Computed values

Compound; Case; Method; Remark; Isotropic ¹¹⁵In hyperfine coupling [MHz]; Principal ¹¹⁵In hyperfine value (smallest in size) [MHz]; Principal ¹¹⁵In hyperfine value (middle in size) [MHz]; Principal ¹¹⁵In hyperfine value (largest in size) [MHz]
InGaZnO4 in a low-density amorphous state at 4.75 g/cm³; "In atom (neighbours O at 2.02, 2.15, 2.17, 2.22 and 2.45 Å; H at 2.08 Å; nearest metal Ga at 2.97 Å; 2.08 Å from the defect) at interstitial H (charge 0; as H on metal; nearest metals Zn at 1.6 Å, In at 2.1 Å, Zn at 3.2 Å, In at 3.5 Å and Ga at 3.6 Å)"; HSE06 on r2SCAN geometries; "a learned potential made the glass; the structure isn't a minimum in HSE06; this method's Ga and In couplings were 30 to 70% too small in two measured radicals; the isotropic part lacks core polarization; this form is never the stable one in HSE06"; -300; -274; -309; -318